Calculated properties

* BaY2S2Se2 [Cccm], keeping the BaIn2S2Se2 lattice: DFT (r2SCAN) lowest zone-center optical phonon frequency (negative if imaginary) -55.21 cm-1, relative permittivity εr (electronic contribution, averaged over directions) 5.053, long-wavelength refractive index n∞ averaged over polarisation directions 2.248
* CdAuSn [F-43m]: revTPSS calculated energy band gap 0.00 eV
* KAlTe2 [C2]: DFT-PBEsol incompressibility 11 GPa
* AgCuSn [P-6m2]: r2SCAN-L electronic density of states near the Fermi level (within about 0.2 eV) 0.273 states/eV per atom, avg. Fermi velocity vF 9.701 10⁵ m/s
* Sr2Ca4Te3Se3 [C2/m]: MACE-MPA-0 (machine-learned potential) shear modulus (VRH average) 25.98 GPa, Hill-averaged Young's modulus 63.55 GPa, ω_max(Γ) of the simulation cell 199.9 cm-1, mixing enthalpy with respect to Immm SrCa2Te3 and Immm SrCa2Se3 20.60 meV/atom, VRH Poisson's ratio 0.223, polycrystalline longitudinal elastic wave velocity vl 4.154 km/s
* ordered Sc0.5Al0.25Ga0.25N [R3m]: r2SCAN+D3(BJ) (remark: without LO-TO splitting) top zone-centre optical mode 738 cm-1
* LaCu2InO4 [P-3m1], (0001) in-plane biaxial strain of -1.5%: DFT-PBEsol cell volume per atom 15.6 A^3/atom
* ordered Na0.5Li0.5Se [P-6m2]: hybrid DFT (HSE06) cell volume per atom 23.3 A^3/atom
* CaAg2SiSTe3 [Cm]: r2SCAN+rVV10 hole effective mass (harmonic mean over directions) 0.483 m₀
* ScZrRuFe [F-43m], (001) in-plane biaxial strain of -0.75%: DFT (r2SCAN) cell volume per atom 15.9 A^3/atom
* HfMo2PtS8 [C2/m]: hybrid DFT (HSE06) formation energy -0.69 eV atom⁻¹
* Sc2HfN2 [R-3m]: HSE06+D3(BJ) cell volume per atom 13.6 A^3/atom
* Rb2NaAlH6 [Fm-3m]: hybrid DFT (HSE06) calculated energy band gap 3.31 eV
* CrAuSe4 [P2/m]: rVV10+SOC total magnetic moment per atom 0.00 Bohr magnetons per atom
* CuAuIn4 [P4/mmm]: rMS-RPBEl (remark: doubtful) mixing enthalpy with respect to Fm-3m AuIn2 and Fm-3m CuIn2 -1.558 meV/atom
* ordered LiTlS0.5Te1.5 [C2]: MACE-MPA-0 (machine-learned potential) lowest zone-center optical phonon frequency (negative if imaginary) 34.55 cm-1
* ZrPt2S2Se4 [Cm]: optB88-vdW average electron effective mass 0.39 m₀
* V2GaC [R3m], keeping the Ta2GaC lattice: hybrid DFT (HSE06) calculated energy band gap 0.00 eV
* ZrPd2Ga [Fm-3m]: DFT (r2SCAN) formation energy -0.76 eV atom⁻¹
* ordered Mg0.25Cd0.75S [P-43m], (001) in-plane biaxial strain of -1.6%: DFT-PBEsol lowest zone-center optical phonon frequency (negative if imaginary) 51.26 cm-1
* CsSnH2Br [Cm]: SOGGA εs 15.8
* lutetium nickel borocarbide (LuNi2B2C) [I4/mmm], uniaxially strained by +0.5% along [001]: DFT (r2SCAN) c-axis resistivity–mean free path product 9.367 10⁻¹⁶ Ω m², strain energy per atom 0.196 meV/atom, stress along the uniaxial loading direction (positive for tension) 1.386 GPa
* AgCu5 [P4/mmm], uniaxially strained by -0.75% along [110]: DFT (r2SCAN) calculated energy band gap 0.00 eV
* CsNaLiP [R3m]: B3PW91 calculated energy band gap 1.14 eV
* ScNiMg [P-62m]: rev-vdW-DF2 electronic density of states near the Fermi level (within about 0.2 eV) 0.905 states/eV per atom
* Al4NP2As [R3m]: DFT (r2SCAN) (remark: without LO-TO splitting) top zone-centre optical mode 701 cm-1
* Hf2RhNi [P4/mmm]: DFT-PBEsol incompressibility 177 GPa
* Ba3HfTi2P6 [C2/m]: DFT (LDA) electronic density of states near the Fermi level (within about 0.4 eV) 0.328 states/eV per atom
* HgNO2 [P21/c]: HSE06+D3(BJ) (remark: doubtful: it relaxed to a cell whose proportions differ from the given one's by over 8%) cell volume per atom 17.4 A^3/atom
* Au5InF8 [I-4], on the lattice of Ag5InF8: mTASK calculated energy band gap 0.00 eV
* Ba2SrSc [F-43m]: rev-vdW-DF2 cell volume per atom 44.8 A^3/atom
* In4AlSb5 [I-4m2]: HISS calculated energy band gap 1.07 eV